Within r²SCAN, RaBiAtO6 in P312 is found to have a volume of 19 Å³/atom.